Simulation summary

(010)-oriented Sr6SeTe5 surface in C2/m, #12, 20.8 Å thick film by r²SCAN → γ_surf 0.63 J/m²